Simulation summary

| formula | symmetry | method | remark | energy of mixing from Sr2TiPtO6 and Ca2TiPtO6 in the I4/m structure [meV/atom] |
|---|---|---|---|---|
| CaO₆PtSrTi | No. 82 | RPA@r²SCAN | doubtful: the cell and its end members may not have kept one structure | 6.904 |